First-principles data

hafnium titanium tantalum nitride (HfTiTaN3) in #164 | DFT-PBEsol | density of states within about 0.4 eV of the Fermi level: 0.389 states/eV per atom
MnPt2Ni9 intermetallic in #123 | DFT-PBE | density of states within about 0.4 eV of the Fermi level: 1.343 states/eV per atom | spin polarisation near the Fermi level: -41.26 % | largest spin moment on one atom: 3.375 μB
Ta2NbCo9 intermetallic in #164 | optB88-vdW | density of states within about 0.4 eV of the Fermi level: 1.004 states/eV per atom
zirconium hafnium carbide (ZrHf5C6) in #12 | DFT-PBEsol | density of states within about 0.4 eV of the Fermi level: 0.149 states/eV per atom